Calculated properties

We ran r2SCAN+rVV10 on Sc$_{2}$In$_{2}$O in R$\bar{3}$m, rhombohedral and found that its D(E) averaged from about 0.2 eV below to about 0.2 eV above E$_{F}$ is 0.410 states/eV per atom.

When hexagonal ZrO (sheared by +3.6% between the [0001] and [1$\bar{1}$00] axes) is calculated with GGA-PBEsol, the D(E) averaged from about 0.2 eV below to about 0.2 eV above E$_{F}$ is 0.058 states/eV per atom, the E(ε) − E(0) is 7.235 meV atom⁻¹ and the tangential stress is 5.090 GPa.

We ran LDA on MgMnNi2C in No. 123 (remark: not the ground state) and found that its D(E) averaged from about 0.2 eV below to about 0.2 eV above E$_{F}$ is 0.658 states/eV per atom, its near-E$_{F}$ spin polarization is -48.79 % and its largest local magnetic moment (spin contribution) is 1.308 μ_B.

We ran optB88-vdW on MgPtP in P-6m2 and found that its D(E) averaged from about 0.2 eV below to about 0.2 eV above E$_{F}$ is 0.337 states/eV per atom and its Fermi-surface average of v$_{F}$ is 8.212 10⁵ m/s.